Calculations on the reaction SiH3(NiPr2) → SiH2(NiPr2)* + H* (SiH3(NiPr2) = (diisopropylamino)silane) at a full inhibitor layer of aniline (bound by aniline → C6H6N* + ½ H2; 2.0 per nm²), less one molecule per cell, on bare tungsten(110) (simulation cell cross-section 1.48 nm²) with r2SCAN+rVV10 (remark: other bonds change too) yield a Bader charge of the reacting W atom at the transition state of 0.15 e, a Bader charge of the reacting Si atom at the transition state of 1.19 e and a Bader charge of the reacting H atom at the transition state of -0.45 e.
With r2SCAN+rVV10, we obtain for the reaction O-H* + WF6 → O-WF5* + HF (first ligand exchange) on α-cristobalite SiO2(101) with 4.9 single silanols per nm² (1.63 nm² cell) a Bader charge of the reacting W atom at the transition state of 3.46 e and a Bader charge of the reacting F atom at the transition state of -0.69 e.
With r2SCAN+rVV10, we obtain for the reaction butanal → C4H7O* + H* (as an enolate) on native oxide of tungsten, modeled as amorphous WO₃ with 4.1 OH per nm² (simulation cell cross-section 1.46 nm²) (remark: one patch of a glass that a learned potential made) a Bader charge of the reacting W atom at the transition state of 3.06 e, a Bader charge of the reacting C atom at the transition state of -0.16 e and a Bader charge of the reacting H atom at the transition state of 0.42 e.